Computed values

crystal; space group; functional; ρ_calc [g/cc]; energy above the convex hull of competing phases [meV per atom]; cohesive energy (E_coh) [eV/atom]; DOS at EF [per eV per atom]
Sr₂Rh₃Zn intermetallic; R3̄m; r2SCAN; 7.97; -1; 3.92; 0.53